First-principles data

At the rVV10 level, a neutral vacant tellurium site (site 2 of 5) in ordered PdTe<sub>1.25</sub>S<sub>0.75</sub> [No. 156] (36-atom supercell, elemental reference states) shows an E<sub>f</sub> of 0.83 eV.